DFT results

Formula; Symmetry; Case; Functional; Result
CaPb2F6; P-62m; -; r²SCAN; "volumetric mass density 7.38 g/cc; cohesive energy (E_coh) 4.54 eV/atom"
SrSeBr; P2_1/c; -; vdW-DF-cx; magnetization M 0.00 μB per atom
KW3O9; P6/mmm; -; r²SCAN+rVV10; atomic volume 13.8 A^3/atom
KCrTe2; R-3m; -; r²SCAN; "volumetric mass density 4.85 g/cc; energy above the convex hull of competing phases -38 meV/atom; cohesive energy (E_coh) 3.03 eV/atom"
KSCN; Ima2; -; GGA-PBEsol; calculated minimum vertical gap between the valence and conduction bands 4.14 eV
LiBiNb2S4; R-3m; -; r²SCAN+rVV10; calculated band gap Eg 0.00 eV
CsHI2Cl2; Cm; -; vdW-DF-cx; magnetization M 0.00 μB per atom
RbKCl2F2; I4mm; -; r²SCAN; magnetization M 0.00 μB per atom
ZnSb2; I4_1/amd; -; r²SCAN+rVV10; magnetization M 0.00 μB per atom
LiAcTi2O6; R3; -; r²SCAN; magnetization M 0.00 μB per atom
LiMoO3; P-1; -; r²SCAN; atomic volume 10.6 A^3/atom
Be2TiO4; I-42d; -; r²SCAN; "high-frequency dielectric constant 4.18; lowest optical phonon frequency at Γ -185 cm⁻¹; maximum zone-center phonon frequency with LO-TO splitting 982 cm⁻¹"
ZnBN; R-3m; -; r²SCAN+rVV10; ΔHf -0.88 eV/atom
Hf2IrCuSn2; I-42d; element: Sn; r²SCAN, harmonic; "min ω_opt(Γ) (r2SCAN, < 0 if imaginary) 81 cm⁻¹; ω_max(Γ) (r2SCAN, no LO-TO splitting) 209 cm⁻¹; lowest cell-doubling phonon frequency (r2SCAN, negative if imaginary) 61 cm⁻¹; most negative vibrational frequency with the r2SCAN meta-GGA (0 if all frequencies are real) 0 cm⁻¹; highest phonon frequency calculated with r2SCAN 214 cm⁻¹; mean phonon wavenumber at the r²SCAN level 145 cm⁻¹"
Ba2AgSb; Fm-3m; temperature: 300; PET-OMat, anharmonic (SCPH), static frequency at 300 K (on a structure that the potential relaxed and DFT didn't); static ω(Γ) of the lowest optical branch at T = 300 K (SCPH, MLIP) 54 cm⁻¹
Ti4HgInC2; P-6m2; -; GGA-PBEsol; electrical resistivity of a square nanowire 8 nm wide at 300 K 16.9 micro-ohm cm